Computed values

When 1L-ZrS2/1L-phosphorene is calculated with HSE06 with r2SCAN's spin-orbit shift (remark: unreliable, as it has next to no gap), the calculated bandgap of the bottom layer is 1.55 eV and the calculated bandgap of the top layer is 1.98 eV. When YOBr on BiITe is calculated with HSE06 with r2SCAN's spin-orbit shift, the calculated bandgap of the bottom layer is 1.17 eV and the calculated bandgap of the top layer is 5.89 eV. When 1L-ZrSeS/1L-WS2 is calculated with HSE06 with r2SCAN's spin-orbit shift, the calculated bandgap of the bottom layer is 2.04 eV and the calculated bandgap of the top layer is 1.38 eV. We ran HSE06 with r2SCAN's spin-orbit shift on 1L-CF/1L-PdS2 and found that its calculated bandgap of the bottom layer is 2.21 eV and its calculated bandgap of the top layer is 4.91 eV. We ran HSE06 with r2SCAN's spin-orbit shift on 1L-HfSeS/1L-BiITe and found that its calculated bandgap of the bottom layer is 1.17 eV and its calculated bandgap of the top layer is 1.41 eV. When 1L-SrFI/1L-MgPSe3 is calculated with HSE06 with r2SCAN's spin-orbit shift, the calculated bandgap of the bottom layer is 3.04 eV and the calculated bandgap of the top layer is 5.42 eV. When 1L-PbI2/1L-Sb2Te2Se is calculated with HSE06 with r2SCAN's spin-orbit shift, the calculated bandgap of the bottom layer is 0.762 eV and the calculated bandgap of the top layer is 2.54 eV. We ran HSE06 with r2SCAN's spin-orbit shift on 1L-ScOBr/1L-GaSe and found that its calculated bandgap of the bottom layer is 2.98 eV and its calculated bandgap of the top layer is 4.83 eV. When WSe2 on GeI2 is calculated with HSE06 with r2SCAN's spin-orbit shift, the calculated bandgap of the bottom layer is 2.66 eV and the calculated bandgap of the top layer is 1.72 eV. We ran HSE06 with r2SCAN's spin-orbit shift on ZrNI on In2Se3-tet and found that its calculated bandgap of the bottom layer is 1.50 eV and its calculated bandgap of the top layer is 1.17 eV. We ran HSE06 with r2SCAN's spin-orbit shift on 1L-HfS2/1L-HfNI and found that its calculated bandgap of the bottom layer is 1.37 eV and its calculated bandgap of the top layer is 2.01 eV. When 1L-LaOCl/1L-TiNBr is calculated with HSE06 with r2SCAN's spin-orbit shift, the calculated bandgap of the bottom layer is 1.60 eV and the calculated bandgap of the top layer is 5.90 eV. When 1L-MoTeSe/1L-W0.25Mo0.75Se2 is calculated with HSE06 with r2SCAN's spin-orbit shift, the calculated bandgap of the bottom layer is 1.78 eV and the calculated bandgap of the top layer is 1.59 eV. We ran HSE06 with r2SCAN's spin-orbit shift on 1L-MgCl2/1L-GeSe and found that its calculated bandgap of the bottom layer is 1.82 eV and its calculated bandgap of the top layer is 7.44 eV. When 1L-PtSeS/1L-PtSTe is calculated with HSE06 with r2SCAN's spin-orbit shift, the calculated bandgap of the bottom layer is 1.23 eV and the calculated bandgap of the top layer is 2.11 eV. We ran HSE06 with r2SCAN's spin-orbit shift on ZrSeS on MgAl2Se4 (remark: unreliable, as it has next to no gap) and found that its calculated bandgap of the bottom layer is 2.10 eV and its calculated bandgap of the top layer is 1.38 eV.